{"compound": "theta-Al2O3", "system": "H in an interstitial position complexed with Hf substituting for Al, charge -1, spin 1/2, on the Al site with 6 O at a mean 1.93 Å, about Cs symmetry, nucleus: O with 3 Al at 1.77 to 1.82 Å, 3.48 Å from the atom with the most spin", "method": "PBEsol on HSE06 geometries", "isotropic hyperfine parameter a for ¹⁷O [MHz]": -71.8, "¹⁷O dipolar hyperfine coupling T (A∥ = a_iso + 2T) [MHz]": -7.66, "eQV_zz/h at the ¹⁷O nucleus [MHz]": 3.25, "spin density integrated over the atom's Voronoi cell [electrons]": 0.056}
{"compound": "wurtzite GaN", "space_group": "P6_3mc", "system": "Tc substituting for Ga, charge +2, spin 1, about C3v symmetry, nucleus: N with 1 Tc at 1.92 Å and 3 Ga at 2.03 Å, 1.92 Å from the atom with the most spin", "method": "HSE06", "¹⁴N principal hyperfine coupling constant (smallest in magnitude) [MHz]": 0.85, "intermediate-magnitude principal value of the ¹⁴N hyperfine tensor [MHz]": 0.85, "largest-magnitude principal value of the ¹⁴N hyperfine tensor [MHz]": -4.43, "core-polarization contribution to the ¹⁴N isotropic hyperfine coupling constant [MHz]": -1.98}